Computed values

[r2SCAN + T-matrix and Boltzmann transport] rhombohedral ZnInGaO₄ (indium gallium zinc oxide) in R3m, vanadium substitutional on Ga, ordered cell, defect charge +2, defect density 1e20 cm⁻³, relaxation time approximation at 300 K, scattering by free carriers not included (remark: this method missed its lab check on dopants that give free carriers; the defect's scattering is probably a little low; the real, disordered material conducts heat much less well): phonon frequency (below which 50% of the heat is carried) = 1.6 THz, phonon mean free path (below which 50% of the heat is carried) = 220 nm
[HSE06 (partly with r2SCAN force constants) + T-matrix and Boltzmann transport] periclase (magnesium oxide), B substitutional on Mg, RTA at 300 K, 1×10²⁰ cm⁻³ defects in the -1 charge state, B displaced from the lattice site on relaxation, without phonon–carrier scattering (remark: the same calculation in r2SCAN missed its lab check on dopants that give free carriers; the defect's scattering is probably a little low): phonon frequency (below which 50% of the heat is carried) = 5.6 THz, phonon mean free path (below which 50% of the heat is carried) = 25 nm
[PBEsol (partly with r2SCAN force constants) + T-matrix and Boltzmann transport] 4H-silicon carbide, Sc substitutional on Si, 4H, Si(k) site, q = -1, defect concentration 1×10²⁰ cm⁻³, T = 300 K, RTA, free-carrier scattering neglected (remark: the same calculation in r2SCAN missed its lab check on dopants that give free carriers; the defect's scattering is probably a little low; from a small supercell, whose images affect the defect strongly): phonon frequency (below which 50% of the heat is carried) = 2.9 THz, phonon mean free path (below which 50% of the heat is carried) = 1200 nm
[r2SCAN + T-matrix and Boltzmann transport] diamond cubic Si in Fd-3m, W on Si's site, neutral, 2 unpaired electrons, 1e20 defects/cm³, 300 K, relaxation-time approximation (remark: this method missed its lab check; leaves out scattering by the defect's spin or reorientation): phonon frequency (below which 50% of the heat is carried) = 3.2 THz, phonon mean free path (below which 50% of the heat is carried) = 87 nm
[r2SCAN + T-matrix and Boltzmann transport] cubic boron nitride, interstitial H atom, defects of charge -1 at 1×10²⁰ cm⁻³, 300 K, single-mode relaxation time approximation, no scattering by free electrons or holes (remark: this method missed its lab check on dopants that give free carriers; the defect's scattering is probably a little low): phonon frequency (below which 50% of the heat is carried) = 6.4 THz, phonon mean free path (below which 50% of the heat is carried) = 500 nm
[r2SCAN + T-matrix and Boltzmann transport] cubic BAs in F-43m, interstitial Si, charge +2, no free-carrier scattering, 1e20 defects/cm³, 300 K, relaxation-time approximation (remark: this method missed its lab check on dopants that give free carriers): phonon frequency (below which 50% of the heat is carried) = 2.1 THz, phonon mean free path (below which 50% of the heat is carried) = 860 nm
[r2SCAN + T-matrix and Boltzmann transport] zinc-blende GaAs in F-43m, O on As's site, charge -1, O relaxed off the site, no free-carrier scattering, 1e20 defects/cm³, 300 K, relaxation-time approximation (remark: this method missed its lab check on dopants that give free carriers; the defect's scattering is probably a little low; rough, as a distortion around the defect is nearly unstable): phonon frequency (below which 50% of the heat is carried) = 2.1 THz, phonon mean free path (below which 50% of the heat is carried) = 40 nm
[HSE06 (partly with r2SCAN force constants) + T-matrix and Boltzmann transport] monoclinic HfO2 in P21/c, vacancy on Hf's site, charge -4, no free-carrier scattering, 1e20 defects/cm³, 300 K, relaxation-time approximation (remark: the same calculation in r2SCAN missed its lab check on dopants that give free carriers; the defect's scattering is probably a little low; the change in the bonds probably reaches beyond the atoms calculated; the host's anharmonic force constants fit less well than usual; a lower structure may have been missed; this charge state may not be the stable one): phonon frequency (below which 50% of the heat is carried) = 2.0 THz, phonon mean free path (below which 50% of the heat is carried) = 26 nm
[HSE06 (partly with r2SCAN force constants) + T-matrix and Boltzmann transport] wurtzite GaN in P63mc, Na on Ga's site, charge -2, no free-carrier scattering, 1e20 defects/cm³, 300 K, relaxation-time approximation (remark: the same calculation in r2SCAN missed its lab check on dopants that give free carriers; the defect's scattering is probably a little low): phonon frequency (below which 50% of the heat is carried) = 2.3 THz, phonon mean free path (below which 50% of the heat is carried) = 620 nm
[HSE06 (partly with r2SCAN force constants) + T-matrix and Boltzmann transport] monoclinic gallium oxide, Ni substitutional on Ga, octahedral Ga site, charge -1, 2 unpaired electrons, no free-carrier scattering, 1e20 defects/cm³, 300 K, relaxation-time approximation (remark: the same calculation in r2SCAN missed its lab check on dopants that give free carriers; the defect's scattering is probably a little low; leaves out scattering by the defect's spin or reorientation): phonon frequency (below which 50% of the heat is carried) = 2.2 THz, phonon mean free path (below which 50% of the heat is carried) = 76 nm
[r2SCAN + T-matrix and Boltzmann transport] beta-silicon nitride, Ge substitutional on Si, neutral defects, 1 × 10²⁰ cm⁻³, 300 K, RTA (remark: this method missed its lab check; this method makes the pure crystal's conductivity far too high): phonon frequency (below which 50% of the heat is carried) = 3.2 THz, phonon mean free path (below which 50% of the heat is carried) = 400 nm
[r2SCAN + T-matrix and Boltzmann transport] diamond (carbon), substitutional S, neutral defects, 1 × 10²⁰ cm⁻³, 300 K, RTA (remark: this method missed its lab check): phonon frequency (below which 50% of the heat is carried) = 4.7 THz, phonon mean free path (below which 50% of the heat is carried) = 1500 nm